Simulation summary

## amorphous InGaZnO4 of low density (5.53 g/cm³), O atom (bonded to 2 In, 1 Ga and 1 Zn; 2.73 Å from the defect) at interstitial H (charge +1; as a hydroxyl; nearest metals Zn at 2.4 Å, Zn at 2.4 Å, Zn at 2.4 Å, Ga at 2.4 Å and In at 2.7 Å)
r2SCAN results
remark: such values missed their lab check; a learned potential made the glass
¹⁷O quadrupole coupling constant (C_Q): 2.57 MHz
EFG tensor asymmetry: 0.81